compound & space group & system & theory & remark & electron affinity (EA) [eV] & observed \\
\hline
Mo3Se2S4 & - & 2D sheet & GGA-PBE & - & 4.12 & - \\
Si2GeSn & P3m1 & (11-20) surface, 6.2 Å film, hydrogen-capped & r²SCAN & - & 2.94 & - \\
AlBN2 & P3m1 & (11-20) surface, 4.3 Å film & HSE06@PBE & - & 2.67 & - \\
trigonal Pb6SeTe5 & P-3m1, trigonal & (10-10) facet, slab thickness = 7.8 Å & HSE06@PBE & - & 4.00 & - \\
Hf3S5Se & Cm & sheet, 2 layers & vdW-DF-cx & doubtful & 5.24 & - \\
beta-ThCl4 & - & (110) facet, slab thickness = 14.9 Å & HSE03 & - & 3.92 & - \\
trigonal HfSSe & P3m1, trigonal & 2D sheet, 2L & RPBE & - & 4.92 & - \\
monoclinic MoSTe & Cm, monoclinic & 2D sheet, 2L & rVV10 & doubtful & 4.69 & - \\
wurtzite InN & P63mc & (11-20) surface, 5.3 Å film & HSE & - & 4.56 & InN (P63mc): electron affinity 5.8 eV (approximate value) \\
Sn2S3Se & Cm & sheet, 3 layers & r2SCAN+D3(BJ)-ATM & doubtful & 5.11 & - \\
rhombohedral InGaO3 & R-3, rhombohedral & (0001) facet, slab thickness = 4.7 Å & GGA-PBE & - & 3.96 & - \\
hexagonal GaSe & P-6m2, hexagonal & 2D sheet, 4L & HSE06@PBE & - & 3.73 & GaSe (phase not stated): electron affinity 3.35 eV \\